With LAK on r2SCAN geometries, we obtain for an In atom (neighbours O at 2.09, 2.11, 2.16 and 2.34 Å; nearest metal Ga at 3.05 Å; 3.05 Å from the defect) with the most spin in its sphere at an O vacancy holding one H (charge 0; as H on metal; the missing O was bonded to 1 In, 1 Ga and 1 Zn; nearest metals Ga at 1.7 Å, Zn at 1.9 Å, Zn at 2.9 Å, In at 3.1 Å and In at 3.6 Å) in low-density amorphous InGaZnO<sub>4</sub> (5.24 g/cm³) (remark: a learned potential made the glass; it may ionize in a larger cell) a s-orbital spin population in the atom's PAW sphere of 0.148 electrons, an atomic p spin population (PAW sphere) of 0.067 electrons and a d spin density integrated over the atom's PAW sphere of -0.003 electrons.